Calculated properties

formula  space group  case  functional  remark  result  experiment
Zn6ZrLa  P-6m2  -  r2SCAN+D3(BJ)-ATM  -  volume 18.1 Å³/atom  -
AlGaIn2P4  Cm  -2.4% biaxial strain in the (100) plane  DFT-PBEsol  without LO-TO splitting  highest zone-center phonon frequency 430 cm-1  -
Au2ThNa2Se4  C2/m  -  DFT-PBEsol  without LO-TO splitting  highest zone-center phonon frequency 186 cm-1  -
CuBiSeO  P4/nmm  at 12 GPa  DFT-r2SCAN  -  lowest optical phonon at the zone centre (negative if imaginary) 72.85 cm⁻¹; mean lattice thermal conductivity at 300 K 3.756 W/(m K); lattice thermal conductivity across the c axis at 300 K 4.450 W/(m K); lattice thermal conductivity along the c axis at 300 K 2.366 W/(m K); mean lattice thermal conductivity at 300 K with a single isotope of each element 3.764 W/(m K)  CuBiSeO (P4/nmm): thermal conductivity 0.52 W/(m K) (298 K, lattice part, undoped); CuBiSeO (P4/nmm) at ambient pressure: thermal conductivity 0.9 W/(m K) (298 K, lattice part); CuBiSeO (ZrCuSiAs type, P4/nmm): thermal conductivity 0.6 W/(m K) (298 K, undoped)
Al2GaZr  I4/mmm  at 15 GPa  MACE-MPA-0 (machine-learned potential)  -  lowest optical phonon at the zone centre (negative if imaginary) 111.4 cm⁻¹  -
vacancy-ordered double perovskite Rb2PtBr6  Fm-3m  -  PET-MAD-S 1.6 (machine-learned potential)  -  volume 32.4 Å³/atom  -
SrCaCd4O6  C2  -  MACE-MPA-0+D3(BJ) (machine-learned potential)  -  formation energy -1.86 eV/atom  -
AgInGeSe4  I-4  +1% uniaxial strain along [001]  DFT-HSE06  -  lattice constant a 5.839 Å; lattice constant c 11.12 Å; density 5.355 g/cm³; mean distance to the nearest neighbour 2.454 Å; shortest distance from Se to its first shell of neighbours 2.376 Å; longest distance from Se to its first shell of neighbours 2.680 Å  -
BaHOAt  C2/m  -  AM05  -  theoretical band gap 3.14 eV  -
AuTlI2  C2/m  +1% uniaxial strain along [001]  DFT-PBEsol  -  energy relative to the unstrained cell 0.130 meV/atom; uniaxial stress, positive in tension 0.110 GPa  -
WTi4C5  P-6m2  -  DFT-PBEsol  -  density of states within about 0.2 eV of the Fermi level 0.442 states/eV per atom  -
InZnLaSc  F-43m  -  DFT-HSE06  -  volume 25.0 Å³/atom  -